Computed values

At the PBEsol level, hexagonal rhenium triboride in P$\bar{6}$m2 shows a net magnetization of 0.00 μB/atom.

At the HSE06 level, fergusonite holmium tantalate in C2/c (remark: 4f moments left out) shows a net magnetization of 0.00 μB/atom.

At the r²SCAN level, cubic InHf$_{4}$S$_{8}$ in F$\bar{4}$3m shows a net magnetization of 0.00 μB/atom.

According to r²SCAN, orthorhombic Hf$_{3}$CoSi$_{3}$ in Cmcm has a net magnetization of 0.00 μB/atom.